First-principles data

monoclinic BPO$_{3}$F$_{2}$ (Cc, #9) | r2SCAN meta-GGA | formation enthalpy -2.63 eV per atom
Ba2PdGe3 (P6/mmm) | r2SCAN meta-GGA | formation enthalpy -0.74 eV per atom
triclinic CaSn$_{2}$F$_{6}$ (P1, #1) | r2SCAN+rVV10 | formation enthalpy -3.06 eV per atom
tetragonal HgWO$_{4}$ (I4$_{1}$/a, #88) | r2SCAN+rVV10 | formation enthalpy -1.70 eV per atom; vs lab value: HgWO4 (C2/c): formation enthalpy = -1.62 eV/atom (298 K)
orthorhombic Mo$_{3}$Re (Pmm2, #25) | r2SCAN meta-GGA | formation enthalpy 0.05 eV per atom
hexagonal Ca$_{7}$NiGe (P$\bar{6}$m2, #187) | GGA-PBEsol | formation enthalpy -0.19 eV per atom
tetragonal Ba$_{2}$YCu$_{3}$O$_{6}$ | r2SCAN+rVV10 | formation enthalpy -2.19 eV per atom
orthorhombic Hg$_{2}$Mo$_{3}$Te$_{3}$ (Cmcm, #63) | r2SCAN+rVV10 | formation enthalpy -0.19 eV per atom
ScC (C2/m) | r2SCAN meta-GGA | formation enthalpy -0.54 eV per atom
tetragonal Ba$_{3}$Sn$_{2}$O$_{7}$ (I4/mmm, #139) | r2SCAN meta-GGA | formation enthalpy -2.55 eV per atom
cubic SrH$_{2}$ (Fm$\bar{3}$m, #225) | HSE06 hybrid DFT | formation enthalpy -0.58 eV per atom; vs lab value: SrH2 (Pnma): formation enthalpy = -177 kJ/mol
cubic Li$_{3}$TaS$_{4}$ (P$\bar{4}$3m, #215) | r2SCAN+rVV10 | formation enthalpy -1.29 eV per atom
BaHCl (P4/nmm) | r2SCAN meta-GGA | formation enthalpy -1.86 eV per atom
triclinic ScCr$_{3}$Se$_{4}$S$_{2}$ (P$\bar{1}$, #2) | r2SCAN meta-GGA | formation enthalpy -1.17 eV per atom
cubic MgNiO$_{2}$ (Fd$\bar{3}$m, #227) | r2SCAN+U | formation enthalpy -2.14 eV per atom
MnO(OH) (Pmn21) | r2SCAN+rVV10 | formation enthalpy -1.75 eV per atom; vs lab value: MnO(OH) (monoclinic, P21/c): formation enthalpy = -577 kJ/mol (298 K)
tetragonal BaSrNb$_{2}$O$_{6}$ (P4/mmm, #123) | r2SCAN meta-GGA | formation enthalpy -3.10 eV per atom
BaInSn (P63mc) | HSE06 hybrid DFT | formation enthalpy -0.61 eV per atom
Sr2BeO3 (C2/m) | r2SCAN meta-GGA | formation enthalpy -2.95 eV per atom
α-Sr$_{2}$V$_{2}$O$_{7}$ | r2SCAN meta-GGA | formation enthalpy -3.03 eV per atom
jeppeite (K$_{2}$Ti$_{6}$O$_{13}$) | HSE06 hybrid DFT | formation enthalpy -3.07 eV per atom
tetragonal LaAu$_{2}$ (I4/mmm, #139) | r2SCAN meta-GGA | formation enthalpy -0.84 eV per atom
orthorhombic PtI$_{2}$Br$_{2}$ (Cmmm, #65) | rev-vdW-DF2 | formation enthalpy -0.11 eV per atom
rhombohedral AcGaO$_{3}$ (R$\bar{3}$c, #167) | HSE06 hybrid DFT | formation enthalpy -2.78 eV per atom